Simulation summary

Compound & Case & Method & Remark & Interlayer binding energy (per interface) [meV/Å²] & Electrostatic potential step (vacuum above minus below) [mV] & Out-of-plane 2D polarization (positive upward) [pC/m] \\
\hline
3L WSe$_2$ (AbA BaB AbA) & stacking written from the bottom layer up, anion sites capitalized & r2SCAN+rVV10 & not checked against measurements & 22.29 & 0.0 & 0.000 \\